First-principles data

crystal & symmetry & case & method & remark & result \\
\hline
substitutional Ta_Ti at the 180° domain boundary on (100) in tetragonal PbTiO$_{3}$ & - & coherently strained on SrTiO$_{3}$, defect in the +1 charge state at (0.5, 0.5, 0.5) of the non-polar reference cell, areal defect density on the wall 1/65 Å⁻² & r2SCAN+rVV10 & - & shortest Ta bond length at the most stable site at the domain wall 1.89 Å; Ta Bader charge at the energetically favored wall site 2.99 e; distance from Ta to its nearest bonded neighbour in the preferred domain 1.85 Å; Bader charge on Ta in the energetically favoured domain 2.98 e \\
Σ9 [1-10] (11 11 -1)/(-1-11) ATGB in fcc Cu & - & - & DFT-PBEsol & not checked against measurements & separation energy 2.69 J m-2 \\
hydroxylated monoclinic HfO$_{2}$(001), with 7.6 bridging OH per nm² & - & etch step HCl(g) → Cl (on 1 Hf) + H (on 1 O) (HCl splitting its H-Cl bond, starting over Hf and O), 1.06 nm² slab cell & RPBE//r2SCAN+rVV10 & not checked against measurements & E$_{ads}$ before reaction (negative = bound) 0.08 eV; reaction energy from the separated reactants to the product -0.73 eV \\
N(O) substitutional point defect at the 180° domain wall with (110) wall plane in FE orthorhombic Pca2_1 Hf$_{0.5}$Zr$_{0.5}$O$_{2}$ & - & with the tetragonal pattern reversed and the polar layers in register, cations ordered in planes that alternate along c, charge -1, defect at (0.25, 0.25, 0.25) of the non-polar parent's cell, 4-fold O site, one defect per 74 Å² of wall & r2SCAN+rVV10 & not checked against measurements; uncorrected for its images' field, which can attract the wall & defect-to-DW binding energy (positive means attraction) -0.008 eV; magnitude of ΔE between the domains on either side of the wall 0.020 eV \\
amorphous Si4O5N2 & - & one Ne atom, at one cell's bottleneck, in a ring of 7 Si, 2 N and 5 O atoms, centred 2.11 Å from the nearest atom of the undisturbed glass, closest contact Ne to N 2.31 Å & r2SCAN+rVV10 & a learned potential made the glass; the barrier is only a lower bound for its path; the top is approximate, as no saddle converged & hop length d over the migration barrier 4.6 Å; greatest start-to-end displacement of an atom of the glass matrix in the activated hop 0.5 Å; diffusion barrier of that individual hop from its less stable site, with coarser settings 0.01 eV; diffusion barrier of that individual hop from its more stable site, with coarser settings 1.11 eV \\
monoclinic ordered Hf$_{0.5}$Zr$_{0.5}$O$_{2}$ & Pc & hafnium–oxygen divacancy (V$_{Hf}$–V$_{O}$), polar orthorhombic phase, Hf and Zr in alternate (001) planes, charge -1, spin 1/2, on the O site with 2 Hf and 1 Zr at a mean 2.11 Å, about C1 symmetry, nucleus: Hf with 8 O at 2.05 to 2.70 Å, 2.7 Å from the atom with the most spin & DD-PBE0 on HSE06 geometries & this charge is never the stable one & net unpaired spin inside the atomic Voronoi polyhedron -0.008 electrons \\
gas-phase elimination of the OH⁻ anion from SeO$_{2}$(OH)$_{2}$⁻ to leave SeO$_{2}$(OH) & - & - & ωB97M-V//ωB97X-D3(BJ) & not checked against measurements & fragmentation energy at 0 K 2.87 eV \\
B3 aluminium antimonide & - & Zn dopant on an Al site (Zn$_{Al}$), charge state -1 & DFT-HSE06 & - & interatomic separation r(Zn-Sb) for the 4 Sb atoms closest to Zn 2.64 Å; Zn–Sb stretching force constant for the 4 nearest Sb neighbors 4.0 eV/Å² \\
TiN(111), with a full layer of O in the places of the next N, and H on one O in three & - & reaction O-H* + HfCl4 → O-HfCl3* + HCl at a full inhibitor layer of trimethoxy(propyl)silane (bound by Si(nPr)(OMe)3 + H* → SiC5H13O2* + CH4O; 1.8 per nm²), 1.62 nm² cell & r2SCAN+rVV10 & not checked against measurements; other bonds change too & energy of the adsorbed products relative to the separated reactants -0.29 eV \\
isolated Ag atom on free-standing monolayer 1H-MoS$_{2}$ stretched biaxially by 6%, with two closest-spaced S vacancies on opposite faces & - & - & r2SCAN+rVV10 & not checked against measurements; leaving the opening costs more & ΔE‡ for passage through the sheet, relative to the landing site 0.82 eV \\
NiCl$_{2}$(10-14) with one added NiCl$_{2}$ unit & - & reaction Ni* + 2 Cl* → NiCl2(g) at the added Ni atom (originally bonded to 4 Cl), 1.44 nm² slab cell & r2SCAN+rVV10 & not checked against measurements & energy to desorb the etch product 1.47 eV \\
w-Al$_{0.67}$Sc$_{0.33}$N:(Ca,O) with Ca substituting 2.08% of cations and O substituting 2.08% of anions & - & single-domain, fully relaxed Al$_{31}$Sc$_{16}$CaN$_{47}$O supercell, one special quasi-random structure & DFT (LDA) & the same calculation in r2SCAN+rVV10 missed its lab check & piezoelectric coefficient d$_{33}$ 40.2 pm/V; piezoelectric coefficient d$_{31}$ -14.1 pm/V; piezoelectric coefficient d$_{15}$ -2.6 pm/V; film piezoelectric modulus d33,f under substrate clamping, along c 17.49 pm/V \\
Mo substituting for Ru at the Σ3 (112)[1-10] symmetric tilt grain boundary in CsCl-type RuAl & - & one solute atom per 0.87 nm² & DFT-r2SCAN & not checked against measurements; the host has moments that may be an artifact & Rice-Wang ΔW$_{sep}$ per solute, most favorable free-surface site on either side of the fracture (< 0 embrittling) -0.71 eV; change in work of separation per area, solute in the most favourable surface site on either side of the fracture -0.13 J m-2; surface segregation energy from a substitutional site in bulk RuAl, solute at its most stable site on either fracture surface (negative if bound) -1.40 eV \\
orthorhombic In11 Sr3 & Immm & r2SCAN-optimized geometry with lattice parameters a < b < c & DFT-r2SCAN & - & ballistic conductance per unit area across the (111) plane 0.369 ×10¹⁵ S/m² \\
rutile germanium(IV) oxide & - & N dopant on an O site (N$_{O}$), uncharged, spin moment 1 μ$_{B}$ per defect, 1e20 defects per cm³, 300 K, single-mode relaxation time approximation & r2SCAN + T-matrix and Boltzmann transport & this method missed its lab check; leaves out scattering by the defect's spin or reorientation & frequency at which the cumulative κ$_{L}$ reaches 50% of its total 4.0 THz; phonon mean-free-path threshold below which 50% of heat conduction occurs 71 nm \\
electron-induced cleavage of a free CoF(CO) molecule into neutral CoF, the CO⁺ fragment ion and 2 outgoing electrons & - & - & r2SCAN-D4//ωB97X-D3(BJ) & not checked against measurements; a ground state's spin is unsure & 0 K thermochemical threshold energy 16.31 eV \\
gas-phase dissociative ionization e⁻ + Zr(MeCp)(OMe) → Zr(MeCp) + OCH3⁺ (rearranged) + 2 e⁻ & - & - & r2SCAN-D4//ωB97X-D3(BJ) & not checked against measurements; a ground state's spin is unsure & 0 K thermochemical threshold energy 12.41 eV \\
SiO$_{2}$(101) (α-cristobalite, single SiOH: 4.9 nm⁻²) & - & O atom (in a molecule with no bond to the surface; bonded to H and C; donating an H bond to O) of intact adsorbed EtCOOH, surface concentration Γ = 0.61 nm⁻² & r2SCAN ΔSCF on r2SCAN+rVV10 geometries & its lab check passed, but had no case like this & O 1s BE (vs. E$_{vac}$ of the adsorbate-free surface, one-point calibration to experiment) 539.33 eV; binding energy offset of the oxygen 1s photoemission peak from the substrate's own peak 1.36 eV; O 1s initial-state shift vs. the substrate line 0.99 eV; relaxation contribution to the O 1s chemical shift with respect to the substrate peak 0.37 eV \\
gas-phase dissociation Co(NMe2) → Co + NMe2 & - & - & r2SCAN-D4//ωB97X-D3(BJ) & not checked against measurements; a ground state's spin is unsure & bond dissociation energy (BDE) at 0 K 2.28 eV \\
the aqueous oxidation of the Si-Si bond of Si(SiH3)F2-SiH3 (a cluster model of silicon) by H2O2 with NH3 & - & 3 further explicit waters, etchant at 1 mol/L, its parts already together, multistep oxidation & ωB97M-V/C-PCM//B3LYP-D4 & this method missed its lab check & overall free-energy barrier ΔG‡ (25 °C, largest climb from the reactants or any earlier minimum) 34.5 kJ/mol; log10(k$_{Eyring}$/s⁻¹) per bond at 25 °C with 1 mol/L pre-associated etchant 6.7 \\
gaseous Ir4F20 in the saturated vapor over solid Ir4F20 & - & molecular solid, space group: P21/c, formula units per primitive cell: 2, packing: hypothetical, from the Rh analog & r2SCAN-D4//rev-vdW-DF2 & the same calculation in rev-vdW-DF2 missed its lab check on differences between like compounds; melting and decomposition are ignored; the crystal's vibrations may need more k-points & amount fraction at the temperature at which the equilibrium vapour pressure is 1 Torr 1 \\
Cl-covered Si(001)-2×1 & - & neutral In atom on Si's site, 2.36 nm² cell & HSE06-D3(BJ)//r2SCAN+rVV10 & r2SCAN+rVV10 missed its lab check & E$_{seg}$, 9th → 6th layer (negative if favorable) -0.03 eV; segregation energy from the ninth atomic layer to the top atomic layer, with that site's Cl gone to the gas as ½ Cl2 (negative if favourable) 0.93 eV \\
In-Ga-Zn oxide (amorphous, 5:1:6 metal atomic ratio) & - & O atom (of a hydroxyl; neighbours Zn at 2.04 Å (which has 5 O), Zn at 2.09 Å (4 O), In at 2.22 Å (6 O); H at 1.011 Å; 1.01 Å from the defect) at an O vacancy holding two H (charge +2; as one H on metal and a hydroxyl; the missing O was bonded to 2 In and 1 Ga; nearest metals Ga at 1.7 Å, In at 2.1 Å, Zn at 3.2 Å, In at 3.3 Å and Zn at 3.4 Å) & LAK on r2SCAN geometries & such values missed their lab check; a learned potential made the glass & ¹⁷O quadrupolar coupling constant C_Q -3.71 MHz; quadrupolar asymmetry 0.50 \\
the reaction Mo(CO)(NO)* → Mo(CO)* + NO* on Mo(111) & - & - & harmonic transition-state theory on RPBE//rev-vdW-DF2 & only an estimate, as no saddle converged & log10 of the rate constant of the forward reaction in s⁻¹ at 200 °C 7.1; log10 of the rate constant of the forward reaction in s⁻¹ at 300 °C 8.1; log10 of the rate constant of the forward reaction in s⁻¹ at 400 °C 8.9; log10 of the reverse rate constant in s⁻¹ at 300 °C, per site at unit coverages 10.8 \\
anatase TiO$_{2}$:Ga (2 Ga replacing Ti, 1 O vacancy, 12-formula-unit cell) & - & lowest-energy configuration found, relaxed to zero stress, space group C2/m, parent anatase axes with a ≤ b & DFT-PBEsol & the same calculation in PBEsol on the r2SCAN+rVV10 structure missed its lab check & high-frequency dielectric constant along a 6.08; relative permittivity at optical frequencies for E ∥ b 5.63; high-frequency dielectric constant along c 5.71 \\
AlF$_{2}$ on W(110) & - & - & rev-vdW-DF2 & - & smallest bond length between Al of the adsorbate and W of the surface 2.61 Å; smallest bond length between F of the adsorbate and W of the surface 2.22 Å; longest Al–F bond in the adsorbed species 1.77 Å \\
AlFI$_{2}$(ads) → AlI$_{2}$(ads) + F(ads) on Al-terminated Al$_{3}$Ta(110) & - & - & harmonic transition-state theory on rev-vdW-DF2 & this method missed its lab check on barriers & log10 of the rate constant of the forward reaction in s⁻¹ at 200 °C 6.1; log10 of the rate constant of the forward reaction in s⁻¹ at 300 °C 7.3; log10 of the rate constant of the forward reaction in s⁻¹ at 400 °C 8.2; log10 of the reverse rate constant in s⁻¹ at 300 °C, per site at unit coverages 12.5; log10 of the fraction of gas-phase collisions with the surface that lead to reaction at 300 °C 0.0 \\
Cu2O(100) with 5.6 bridging OH per nm² (a model of copper's native oxide) & - & reaction Hf(NEtMe)4 → Hf(NEtMe)3* + NEtMe* (with further changes of bonds; Hf(NEtMe)4 = tetrakis(ethylmethylamido)hafnium), 1.43 nm² cell, gas at 10 Pa & transition-state theory on HSE06-D3(BJ)//r2SCAN+rVV10 & r2SCAN+rVV10 missed its lab check on sticking probabilities; a higher saddle may lie on the way; an unconfirmed saddle; from a constrained structure, not a true saddle; other bonds change too; the product can fall back, so it assumes a further step that takes 1 s; with estimated vibrations & lg(r$_{net}$ / s⁻¹) per site, competing pathways excluded, T = 150 °C 4.1; lg(r$_{net}$ / s⁻¹) per site, competing pathways excluded, T = 250 °C 3.7; lg(r$_{net}$ / s⁻¹) per site, competing pathways excluded, T = 350 °C 2.1; lg(r$_{net}$ / s⁻¹) per site, competing pathways excluded, T = 450 °C -0.4 \\
gas-phase reaction YCl3(AsH3) → YCl3 + AsH3 & - & - & PBE0-D3(BJ) & - & initial-state Y-As bond length for the ligand that is lost 2.989 Å; total WMBO to the leaving ligand 0.45; relaxed force constant of the dissociating bond 48 N/m; q$_{Bader}$(leaving ligand) in the reactant 0.10 e; electronic dissociation energy to unrelaxed fragments 86 kJ/mol \\
gas-phase dissociative ionization e⁻ + ZnMeCl → ZnCl⁺ + CH3 + 2 e⁻ & - & - & CCSD(T)//ωB97X-D3(BJ) & not checked against measurements & 0 K thermochemical threshold energy 12.17 eV \\
In-Ga-Zn oxide (amorphous, 2:1:1 metal atomic ratio) & - & Zn atom (bonded to 4 O; 3.88 Å from the defect) at an O vacancy holding one H (charge -1; as H on metal; the missing O was bonded to 2 In and 1 Ga; nearest metals Ga at 1.5 Å, In at 1.7 Å, In at 2.3 Å, Ga at 3.8 Å and In at 3.9 Å) & HSE06 on r2SCAN geometries & such values missed their lab check; a learned potential made the glass; metals trap two of the electrons, and in HSE06 such forms are almost never as stable as charge +1 & nuclear quadrupole coupling constant C_Q of ⁶⁷Zn 15.4 MHz \\
reaction of [Fe(H$_{2}$O)$_{6}$]³⁺ with C$_{3}$H$_{3}$NS in water to yield [Fe(C$_{3}$H$_{3}$NS)(H$_{2}$O)$_{5}$]³⁺ and H$_{2}$O & - & ligand, in any protonation state: thiazole & PBE0-D3(BJ)/SMD//B3LYP-D4 with no outer waters & the same calculation in ωB97M-V/SMD missed its lab check; the method's mean absolute error on like measurements is 8.8 log units & log K for binding at 25 °C 2.0 \\